{"formula": "orthorhombic Ca-Cu-In compound CaCu2In", "sg": "Pnma, orthorhombic", "xc": "r2SCAN meta-GGA", "L* (CIELAB colour)": 85, "a* coordinate in CIELAB color space": -2, "yellowness (b*)": 5, "chroma in the CIE L*a*b* colour space": 5}
{"formula": "hexagonal Mg-Zr-Cu compound MgZrCu", "sg": "P-62m, hexagonal", "xc": "r2SCAN meta-GGA", "energy width of the spin-wave spectrum [meV]": 144}
{"formula": "hexagonal La-Zn-Ga compound LaZnGa", "sg": "P63/mmc, hexagonal", "xc": "r2SCAN meta-GGA", "C11 [GPa]": 146, "C12 [GPa]": 33.1, "C13 [GPa]": 44.2, "C33 [GPa]": 77.7, "C44 [GPa]": 52.6}
{"formula": "Nb4NiC2", "sg": "Cmcm", "xc": "r2SCAN meta-GGA", "Ni-site V_zz [×10²¹ V/m²]": -5.07, "EFG asymmetry parameter η at the Ni site": 0.58, "unsigned quadrupole coupling constant (QCC) of Ni [MHz]": 19.8, "maximum nickel nuclear quadrupole resonance (NQR) frequency [MHz]": 10.5, "C-site V_zz [×10²¹ V/m²]": -0.39, "EFG asymmetry parameter η at the C site": 0.01}
{"formula": "tetragonal V-Rh-Zn compound VRh3Zn2", "sg": "P4/mmm, tetragonal", "xc": "r2SCAN meta-GGA", "unscreened free-carrier plasma energy ħω_p [eV]": 3.57, "lowest-energy plasmon [eV]": 13.05, "solar energy absorption of an opaque layer [%]": 41, "visible transmittance T_vis at a film thickness of 10 nm [%]": 14, "⟨ε_2^inter⟩ (800–2500 nm)": 40}
{"formula": "monoclinic bismuth nickel palladium oxide Bi2NiPdO6", "sg": "P21/c, monoclinic", "xc": "HSE06 hybrid DFT", "calculated bandgap energy [eV]": 1.81}
{"formula": "Rb", "sg": "Fddd", "xc": "r2SCAN meta-GGA", "ΔH_f [eV atom⁻¹]": 0.06}
{"formula": "orthorhombic lanthanum gallium germanide La3Ga2Ge3", "sg": "Cmcm, orthorhombic", "xc": "r2SCAN meta-GGA", "closest Ga–Ge contact distance [Å]": 2.66, "Ge–Ge nearest-neighbor distance [Å]": 2.66, "closest La–Ga contact distance [Å]": 3.06, "closest La–Ge contact distance [Å]": 3.15}
{"formula": "orthorhombic V-W-Cr compound V6WCr", "sg": "Cmmm, orthorhombic", "xc": "r2SCAN meta-GGA", "closest V–Cr contact distance [Å]": 2.56, "V–V nearest-neighbor distance [Å]": 2.57, "closest V–W contact distance [Å]": 2.60}
{"formula": "monoclinic AgHgBr2Cl", "sg": "P21/m, monoclinic", "xc": "r²SCAN+rVV10", "closest Hg–Cl contact distance [Å]": 2.37, "closest Hg–Br contact distance [Å]": 2.47, "closest Ag–Br contact distance [Å]": 2.70}
{"formula": "monoclinic rubidium cerium silver sulfide Rb2CeAg2S4", "sg": "C2/m, monoclinic", "xc": "r²SCAN+rVV10", "VBM-referenced center of mass of the occupied Ce 4f partial DOS [eV]": -1.14, "S 3p electron count per atom (filled states)": 4.8, "VBM-referenced center of mass of the occupied S 3p partial DOS [eV]": -2.28}
{"formula": "tetragonal LiY(BH4)4", "sg": "P-42m, tetragonal", "xc": "HSE06 hybrid DFT", "calculated smallest direct band-gap energy E_g,dir [eV]": 7.24, "calculated band gap including spin-orbit coupling [eV]": 6.93}
{"formula": "SrIrIn4", "sg": "Pmma", "xc": "r2SCAN meta-GGA", "V/N [Å^3/atom]": 24.2}
{"formula": "Hf2NiAu3Al2", "sg": "P3m1", "xc": "r2SCAN meta-GGA", "N(E_F) including spin-orbit coupling [per eV per atom]": 0.40}
{"formula": "orthorhombic tantalum platinum sulfide Ta2PtS5", "sg": "Cmcm, orthorhombic", "xc": "r²SCAN+rVV10", "real permittivity ε′ at 633 nm": 10, "imaginary dielectric function ε_2(633 nm)": 6.4}
{"formula": "monoclinic PdH2Br6", "sg": "C2/c, monoclinic", "xc": "r²SCAN+rVV10", "conduction-band effective mass along b [m₀]": 0.90, "conduction-band effective mass at 13° from the a axis [m₀]": 0.95, "effective mass of electrons at an angle of 13° to the normal of the ab plane [m₀]": 3.0}
{"formula": "monoclinic Ag-Bi compound AgBi2", "sg": "C2/m, monoclinic", "xc": "r²SCAN+rVV10", "Ag 4d electron count per atom (filled states)": 9.8, "normalized first moment of the occupied Ag 4d projected density of states about E_F [eV]": -5.04, "Bi 6s electron count per atom (filled states)": 1.9, "normalized first moment of the occupied Bi 6s projected density of states about E_F [eV]": -10.96, "Bi 6p electron count per atom (filled states)": 3.2, "normalized first moment of the occupied Bi 6p projected density of states about E_F [eV]": -2.96}
{"formula": "cubic Ba2BiSbO6", "sg": "Fm-3m, cubic", "xc": "GW (G0W0@r²SCAN)", "calculated bandgap energy [eV]": 3.15}
{"formula": "BaCu5P3", "sg": "Cmcm", "xc": "r2SCAN meta-GGA", "reflectivity at 450 nm [%]": 41, "reflectivity at 550 nm [%]": 38, "reflectivity at 633 nm [%]": 35, "reflectivity at 650 nm [%]": 34}
{"formula": "Cs2KI3", "sg": "P-3m1", "xc": "r²SCAN+rVV10", "closest K–I contact distance [Å]": 3.56, "closest Cs–I contact distance [Å]": 3.81}
{"formula": "cubic Cu-Co-Ga compound Cu2CoGa", "sg": "F-43m, cubic", "xc": "r2SCAN meta-GGA", "V/N [Å^3/atom]": 12.0}
{"formula": "orthorhombic Hf-Rh-Pd compound Hf5Rh6Pd", "sg": "Immm, orthorhombic", "xc": "r2SCAN meta-GGA", "average volume of hafnium atoms by Bader partitioning [Å³]": 12.7, "average volume of rhodium atoms by Bader partitioning [Å³]": 19.7, "average volume of palladium atoms by Bader partitioning [Å³]": 17.9}
{"formula": "hexagonal scandium zinc silicide ScZnSi", "sg": "P63/mmc, hexagonal", "xc": "r2SCAN meta-GGA", "Sc 3d PDOS at E_F (states/eV/Sc atom)": 0.76, "Zn 3d PDOS at E_F (states/eV/Zn atom)": 0.011, "Si 3p PDOS at E_F (states/eV/Si atom)": 0.13}
{"formula": "monoclinic lithium thallium iridium fluoride LiTlIrF6", "sg": "C2/c, monoclinic", "xc": "HSE06 hybrid DFT", "calculated smallest direct band-gap energy E_g,dir [eV]": 2.07}
{"formula": "Y12Fe6In", "sg": "Im-3", "xc": "r2SCAN meta-GGA", "Y 4d electron count per atom (filled states)": 2.1, "normalized first moment of the occupied Y 4d projected density of states about E_F [eV]": -1.42, "Fe 3d electron count per atom (filled states)": 6.8, "normalized first moment of the occupied Fe 3d projected density of states about E_F [eV]": -2.23, "In 5s electron count per atom (filled states)": 1.2, "normalized first moment of the occupied In 5s projected density of states about E_F [eV]": -5.57}
{"formula": "SrLa4Se5", "sg": "I4/mmm", "xc": "r²SCAN+rVV10", "absorption cross section per unit volume of a small sphere in water from 400 to 700 nm [μm²/μm³]": 24, "absorption cross section per unit volume of a small sphere in water from 700 to 1350 nm [μm²/μm³]": 27}
{"formula": "tetragonal yttrium magnesium ruthenium boride Y2MgRu5B2", "sg": "P4/mbm, tetragonal", "xc": "r2SCAN meta-GGA", "width of the energy range where the principal components of Re ε differ in sign [eV]": 0.00, "⟨ε_2^inter⟩ (800–2500 nm)": 45}
{"formula": "LiMnPaO5", "sg": "C2/c", "xc": "r²SCAN+U shifted to the HSE06 gap", "long-wavelength index of refraction": 2.36, "ion-clamped dielectric constant": 5.55, "refractive index n (λ = 589 nm)": 2.46, "double refraction at long wavelengths": 0.264, "double refraction for 589 nm light": 0.288, "Abbe no.": 17}
{"formula": "monoclinic Cu2HgGeTeS3", "sg": "Cm, monoclinic", "xc": "r2SCAN meta-GGA", "average QTAIM charge of Cu [e]": 0.48, "average QTAIM charge of Hg [e]": 0.46, "average QTAIM charge of Ge [e]": 1.09, "average QTAIM charge of Te [e]": -0.21, "average QTAIM charge of S [e]": -0.77}
{"formula": "tetragonal lithium silver copper bromide LiAgCu2Br4", "sg": "I-42m, tetragonal", "xc": "r²SCAN+rVV10", "in-plane electron effective mass m*_ab [m₀]": 0.28, "electron effective mass along [001] [m₀]": 0.29}
{"formula": "monoclinic Ta-V-Mo compound Ta2V3Mo6", "sg": "C2/m, monoclinic", "xc": "r2SCAN meta-GGA", "V/N [Å^3/atom]": 15.4}
{"formula": "monoclinic cesium silver promethium chloride CsAgPmCl5", "sg": "C2/c, monoclinic", "xc": "r²SCAN+rVV10", "ΔH_f [eV atom⁻¹]": -2.08}